DFT results

According to transition-state theory with Eckart tunneling on ωB97M-V//ωB97X-D3(BJ), the ligand-exchange pathway from RhCl3 + Zn(C2H5)2 to Rh(C2H5)Cl2 + Zn(C2H5)Cl in the gas phase (remark: not checked against measurements; a ground state's spin is unsure; overstated, as the saddle lies below the reactants; the pair may be trapped as a complex) has a log10(k∞/cm³ molecule⁻¹ s⁻¹) at 100 °C of -10.6, a log10(k∞/cm³ molecule⁻¹ s⁻¹) at 200 °C of -11.4, a log10(k∞/cm³ molecule⁻¹ s⁻¹) at 300 °C of -12.0 and a log10(k∞/cm³ molecule⁻¹ s⁻¹) at 400 °C of -12.4.
At the transition-state theory with Eckart tunneling on ωB97M-V//ωB97X-D3(BJ) level, the gas-phase reaction WOCl4 + HCOOH → WO(HCOO)Cl3 + HCl (remark: this method missed its lab check on rates; overstated, as the saddle lies below the reactants) shows a log10(k∞/cm³ molecule⁻¹ s⁻¹) at 100 °C of -12.7, a log10(k∞/cm³ molecule⁻¹ s⁻¹) at 200 °C of -12.9, a log10(k∞/cm³ molecule⁻¹ s⁻¹) at 300 °C of -13.0 and a log10(k∞/cm³ molecule⁻¹ s⁻¹) at 400 °C of -13.1.
According to transition-state theory with Eckart tunneling on ωB97M-V//ωB97X-D3(BJ), the gas-phase abstraction Ir(acac)(cod) + OH → Ir(CH3C(O)CHC(CH2)O)(cod) + H2O (acac: acetylacetonate, cod: 1,5-cyclooctadiene) (remark: not checked against measurements; part of the path wasn't followed, so the barrier may be higher; overstated, as the saddle lies below the reactants) has a log10(k∞/cm³ molecule⁻¹ s⁻¹) at 100 °C of -10.7, a log10(k∞/cm³ molecule⁻¹ s⁻¹) at 200 °C of -11.4, a log10(k∞/cm³ molecule⁻¹ s⁻¹) at 300 °C of -11.8 and a log10(k∞/cm³ molecule⁻¹ s⁻¹) at 400 °C of -12.1.
At the transition-state theory with Eckart tunneling on ωB97M-V//ωB97X-D3(BJ) level, the gas-phase oxidative addition Ru(Me-amd)2(CO) + HCl → RuH(Me-amd)2Cl(CO) (Me-amd: N,N'-dimethylacetamidinate) (remark: this method missed its lab check on rates; part of the path wasn't followed, so the barrier may be higher; one step's saddle wasn't found in DFT; overstated, as the saddle lies below the reactants; may be far slower at low pressure) shows a log10(k∞/cm³ molecule⁻¹ s⁻¹) at 100 °C of -10.5, a log10(k∞/cm³ molecule⁻¹ s⁻¹) at 200 °C of -11.0, a log10(k∞/cm³ molecule⁻¹ s⁻¹) at 300 °C of -11.3 and a log10(k∞/cm³ molecule⁻¹ s⁻¹) at 400 °C of -11.5.
According to transition-state theory with Eckart tunneling on r2SCAN-D4//ωB97X-D3(BJ), the gas-phase reaction Si(CH3)3(N(CH3)2) + Si(NH2)4 → Si(CH3)3(NHSi(NH2)3) + HN(CH3)2 (second reactant: a molecular model of an amino group; surface modeled: silicon nitride) (remark: not checked against measurements) has a log10(k∞/cm³ molecule⁻¹ s⁻¹) at 100 °C of -33.2, a log10(k∞/cm³ molecule⁻¹ s⁻¹) at 200 °C of -29.6, a log10(k∞/cm³ molecule⁻¹ s⁻¹) at 300 °C of -27.2 and a log10(k∞/cm³ molecule⁻¹ s⁻¹) at 400 °C of -25.6.
At the transition-state theory with Eckart tunneling on r2SCAN-D4//ωB97X-D3(BJ) level, GeH4 + SiH4 → GeH3SiH3 + H2 (silylation, gas phase) (remark: not checked against measurements) shows a log10(k∞/cm³ molecule⁻¹ s⁻¹) at 100 °C of -47.7, a log10(k∞/cm³ molecule⁻¹ s⁻¹) at 200 °C of -40.4, a log10(k∞/cm³ molecule⁻¹ s⁻¹) at 300 °C of -35.3 and a log10(k∞/cm³ molecule⁻¹ s⁻¹) at 400 °C of -31.7.
According to transition-state theory with Eckart tunneling on r2SCAN-D4//ωB97X-D3(BJ), the gas-phase insertion TiF4 + SiCl2 → Ti(SiCl2F)F3 (remark: the same calculation in ωB97M-V missed its lab check on rates; a lower saddle may exist; may be far slower at low pressure) has a log10(k∞/cm³ molecule⁻¹ s⁻¹) at 100 °C of -12.8, a log10(k∞/cm³ molecule⁻¹ s⁻¹) at 200 °C of -13.1, a log10(k∞/cm³ molecule⁻¹ s⁻¹) at 300 °C of -13.3 and a log10(k∞/cm³ molecule⁻¹ s⁻¹) at 400 °C of -13.3.
At the transition-state theory with Eckart tunneling on r2SCAN-D4//ωB97X-D3(BJ) level, the gas-phase reaction SnCl4 + HI → SnCl3I + HCl (remark: the same calculation in ωB97M-V missed its lab check on rates) shows a log10(k∞/cm³ molecule⁻¹ s⁻¹) at 100 °C of -20.2, a log10(k∞/cm³ molecule⁻¹ s⁻¹) at 200 °C of -18.7, a log10(k∞/cm³ molecule⁻¹ s⁻¹) at 300 °C of -17.6 and a log10(k∞/cm³ molecule⁻¹ s⁻¹) at 400 °C of -16.8.
According to transition-state theory with Eckart tunneling on PW6B95-D3(BJ)//ωB97X-D3(BJ), the gas-phase reaction HfCp2Cl2 + Si(NH2)3 → HfCp2Cl + SiCl(NH2)3 (second reactant: a molecular model of a K centre, which is a threefold Si with an unpaired electron; surface modeled: silicon nitride) (remark: not checked against measurements; a far lower saddle may exist; another path may be far faster; strong spin-orbit coupling is left out) has a log10(k∞/cm³ molecule⁻¹ s⁻¹) at 100 °C of -16.6, a log10(k∞/cm³ molecule⁻¹ s⁻¹) at 200 °C of -16.4, a log10(k∞/cm³ molecule⁻¹ s⁻¹) at 300 °C of -16.3 and a log10(k∞/cm³ molecule⁻¹ s⁻¹) at 400 °C of -16.2.
At the transition-state theory with Eckart tunneling on r2SCAN-D4//ωB97X-D3(BJ) level, the gas-phase reaction Si(CH3)2(N(CH3)2)2 + Si(OCH3)(OSiH3)3 → Si(CH3)2(OCH3)(N(CH3)2) + Si(OSiH3)3(N(CH3)2) (second reactant: a molecular model of a methoxy group; surface modeled: silica) (remark: not checked against measurements; part of the path wasn't followed, so the barrier may be higher) shows a log10(k∞/cm³ molecule⁻¹ s⁻¹) at 100 °C of -31.7, a log10(k∞/cm³ molecule⁻¹ s⁻¹) at 200 °C of -29.1, a log10(k∞/cm³ molecule⁻¹ s⁻¹) at 300 °C of -27.3 and a log10(k∞/cm³ molecule⁻¹ s⁻¹) at 400 °C of -26.1.
At the transition-state theory with Eckart tunneling on ωB97M-V//ωB97X-D3(BJ) level, the gas-phase reaction SiH2I2 + N2H4 → SiH2INHNH2 + HI (remark: this method missed its lab check on rates) shows a log10(k∞/cm³ molecule⁻¹ s⁻¹) at 100 °C of -15.7, a log10(k∞/cm³ molecule⁻¹ s⁻¹) at 200 °C of -15.4, a log10(k∞/cm³ molecule⁻¹ s⁻¹) at 300 °C of -15.3 and a log10(k∞/cm³ molecule⁻¹ s⁻¹) at 400 °C of -15.1.
At the transition-state theory with Eckart tunneling on ωB97M-V//ωB97X-D3(BJ) level, the gas-phase reaction SiCl(CH3)3 + cyclo[OSiH2OSiH2] → Si(CH3)3(OSiH2OSiH2Cl) (second reactant: a molecular model of a siloxane ring of two Si; surface modeled: silica) (remark: not checked against measurements) shows a log10(k∞/cm³ molecule⁻¹ s⁻¹) at 100 °C of -24.5, a log10(k∞/cm³ molecule⁻¹ s⁻¹) at 200 °C of -22.4, a log10(k∞/cm³ molecule⁻¹ s⁻¹) at 300 °C of -21.1 and a log10(k∞/cm³ molecule⁻¹ s⁻¹) at 400 °C of -20.1.
At the transition-state theory with Eckart tunneling on ωB97M-V//ωB97X-D3(BJ) level, the abstraction reaction WF5 + H → WF4 + HF in the gas phase (remark: not checked against measurements; spin-contaminated; strong spin-orbit coupling is left out) shows a log10(k∞/cm³ molecule⁻¹ s⁻¹) at 100 °C of -19.9, a log10(k∞/cm³ molecule⁻¹ s⁻¹) at 200 °C of -18.5, a log10(k∞/cm³ molecule⁻¹ s⁻¹) at 300 °C of -17.4 and a log10(k∞/cm³ molecule⁻¹ s⁻¹) at 400 °C of -16.5.
At the transition-state theory with Eckart tunneling on CCSD(T)//ωB97X-D3(BJ) level, the gas-phase abstraction Pt(CH3)2(CO)2 + H → Pt(CH2)(CH3)(CO)2 + H2 (remark: not checked against measurements; its basis overbinds saddles with such heavy atoms, so the barrier is probably too low) shows a log10(k∞/cm³ molecule⁻¹ s⁻¹) at 100 °C of -14.6, a log10(k∞/cm³ molecule⁻¹ s⁻¹) at 200 °C of -13.9, a log10(k∞/cm³ molecule⁻¹ s⁻¹) at 300 °C of -13.3 and a log10(k∞/cm³ molecule⁻¹ s⁻¹) at 400 °C of -12.9.
At the transition-state theory with Eckart tunneling on CCSD(T)//ωB97X-D3(BJ) level, the ligand-exchange pathway from NbCl5 + AlH3 to NbHCl4 + AlH2Cl in the gas phase (remark: not checked against measurements; in ωB97M-V at 300 °C it's limited by collisions, so only an upper bound; overstated, as the saddle lies below the reactants; its basis overbinds saddles with such heavy atoms, so the barrier is probably too low) shows a log10(k∞/cm³ molecule⁻¹ s⁻¹) at 100 °C of -9.4, a log10(k∞/cm³ molecule⁻¹ s⁻¹) at 200 °C of -9.3, a log10(k∞/cm³ molecule⁻¹ s⁻¹) at 300 °C of -9.3 and a log10(k∞/cm³ molecule⁻¹ s⁻¹) at 400 °C of -9.2.
At the transition-state theory with Eckart tunneling on ωB97M-V//ωB97X-D3(BJ) level, the gas-phase reaction SiHCl3 + H2O2 → SiCl3OOH + H2 (remark: this method missed its lab check on rates) shows a log10(k∞/cm³ molecule⁻¹ s⁻¹) at 100 °C of -33.3, a log10(k∞/cm³ molecule⁻¹ s⁻¹) at 200 °C of -29.4, a log10(k∞/cm³ molecule⁻¹ s⁻¹) at 300 °C of -26.7 and a log10(k∞/cm³ molecule⁻¹ s⁻¹) at 400 °C of -24.8.